DFT results

crystal, space group, case, method, remark, γ_surf [J/m2]
CuPt-ordered InP0.5As0.5, -, "(11-20) slab, 8.4-Å-thick slab", rSCAN, doubtful: it includes the strain energy of another functional's geometry, 0.6
ordered Sc0.6Al0.4N, "C2/m, monoclinic", "(1 0 0) slab, 8.8-Å-thick slab", DFT (PBEsol), -, 3.1